Computed values

Formula	Symmetry	Case	Method	D(E) averaged from about 0.4 eV below to about 0.4 eV above E_F [states/eV per atom]
Sn3GaCu4Sr2	P-4m2	neutral tin vacancy defect (5-fold site), 30-atom cell	rev-vdW-DF2	0.458